At the r2SCAN+rVV10 level, the reaction O-SiH2(NHtBu)* + HCOOH → O-SiH2(O2CH)* + tBuNH2 (co-reactant's ligand exchange; following O-H* + SiH2(NHtBu)2 → O-SiH2(NHtBu)* + tBuNH2; the grafted Si is bonded to one O of the surface) on α-cristobalite SiO2(101) with 4.9 single silanols per nm² (1.63 nm² cell) shows a Δμ$_{z}$ per cell (z outward, surface after the step minus surface before, any gaseous product removed) of 0.05 e Å. At the transition-state theory on r2SCAN+rVV10 level, one triplet O2 molecule in amorphous Ga2O3 (at one cell's bottleneck, in a ring of 5 Ga and 5 O atoms, centred 1.44 Å from the nearest atom of the undisturbed glass, closest contact O to Ga 2.17 Å) (remark: not checked against measurements; a learned potential made the glass; bonds of the glass change; the search can miss sites where the gas takes an electron or reacts; the gas is partly an ion, which semilocal DFT favours; uncertain by an order of magnitude or more; a real film may be far more permeable) shows a cell-specific log10 permeability (mol/(m s Pa), dilute gas, T = 25 °C) of -68.0, a cell-specific log10 permeability (mol/(m s Pa), dilute gas, T = 200 °C) of -48.8 and a cell-specific log10 permeability (mol/(m s Pa), dilute gas, T = 400 °C) of -39.0.